Computed values

Compound  Symmetry  Case  Theory  Remark  Result
a-HfO₂ with a surface OH coverage of 6.7 per nm²  -  reaction O-[C5H13O2Si]* + Hf(MeCp)2Me(OMe) → O-Hf(MeCp)2(OMe)* + [C5H13O2Si]Me* (Hf(MeCp)2Me(OMe) = methoxo(methyl)bis(methylcyclopentadienyl)hafnium) at a full inhibitor layer of trimethoxy(propyl)silane (bound by Si(nPr)(OMe)3 + H* → SiC5H13O2* + CH4O; 2.5 per nm²), less one molecule per cell,, 1.19 nm² periodic slab model  ωB97M-V//r2SCAN+rVV10  not checked against measurements; a spectator ligand has slipped on or left its metal; one patch of a glass that a learned potential made  E(adsorbed products) − E(separated reactants) -0.15 eV
clean Mo(110) surface  -  reaction [C5H7O2]* + Ru(tmm)(CO)3 → [C5H7O2]Ru(tmm)(CO)2* + CO (Ru(tmm)(CO)3 = tricarbonyl(trimethylenemethane)ruthenium) at a full inhibitor layer of acetylacetone (enol) (bound by Hacac → C5H7O2* + ½ H2; 3.3 per nm²), less one molecule per cell,, 1.54 nm² periodic slab model  optB88-vdW//r2SCAN+rVV10  not checked against measurements  E(adsorbed products) − E(separated reactants) -0.17 eV; overall reaction energy, separated reactants to separated products 0.00 eV
polar orthorhombic (Pca21) Hf0.5Zr0.5O2 with Ce on 6.25% of the cation sites  -  (111) film at +3% biaxial strain, one quasi-random Hf15Zr15Ce2O64 cell, uniform polarization reversal with oxygen crossing the cation planes, through Pbcm  r2SCAN  not checked against measurements  barrier height for polarization switching 181.7 meV per formula unit; energy of the switched state referenced to the as-built state, dopants staying on the same sites -10.6 meV per formula unit; Ps along c (ΔP/2) 78.9 μC/cm2
aqueous cleavage of the Sn-O bond of Sn(CH3)(OH)2-OSn(OH)2CH3 (a cluster model of a tin-oxo resist) by HO2⁻ (keeping its O-O bond)  -  extra explicit waters: 3, etchant: 1 M, path: new group binds to the metal first  r2SCAN-D4/SMD//B3LYP-D4  this method missed its lab check; rough, as its top isn't a saddle; the metal has fewer neighbors than in many solids, so may react far more easily than its film; the metal may hold too few waters; ωB97M-V's barriers on metals are below measured ones; forms with a further bridge, which can be much lower, were left out  activation free energy at 25 °C (largest rise from the reactants or any earlier minimum) 36.4 kJ/mol; log10 of the pseudo-first-order Eyring rate constant per bond in s⁻¹ at 25 °C and 1 mol/L etchant 6.4
Hf at the coincidence interface of Cu(111) with bcc Ta(110)  -  one solute atom per 0.78 nm², matched at 14:10 surface cells, rotated by 10.2°, Ta strained by 3.1% and -2.7%  r2SCAN  not checked against measurements; an idealized interface, with no sites tried inside the Ta  E_seg,min (from a bulk Cu substitutional site, negative if bound) -0.38 eV
clean (110)-oriented GaAs surface  -  reaction Bi (adatom) + As (top layer) → Bi (top layer) + As (adatom) (an adatom's exchange into the top layer), 1.35 nm² simulation cell  RPBE//r2SCAN+rVV10  not checked against measurements; a lower path may exist  E_act 1.39 eV; Ea,rev 0.61 eV
polar o-HfO₂ with 6.25% of the cations replaced by In and 1.56% of the O sites left vacant as compensation  -  biaxially strained (0%) (111) film, one Hf₃₀In₂O₆₃ special quasi-random supercell, monodomain state, direction 1 the long axis and direction 3 the polar axis, with P measured from fluorite  LDA  not checked against measurements  elastic stiffness C11 407 GPa; elastic stiffness C22 403 GPa; elastic stiffness C33 401 GPa; elastic stiffness C23 141 GPa; elastic stiffness C13 134 GPa; elastic stiffness C12 167 GPa
Pd  Fm-3m  interstitial O, under 1 bar each of H2O and H2, if no compound forms  r2SCAN  this method missed its lab check on heats of solution; run without spin, though r2SCAN would give the crystal moments  base-10 logarithm of the solid solubility of oxygen at 100 °C in atoms per matrix atom -40.3; base-10 logarithm of the solid solubility of oxygen at 400 °C in atoms per matrix atom -23.2; base-10 logarithm of the solid solubility of oxygen at 800 °C in atoms per matrix atom -15.1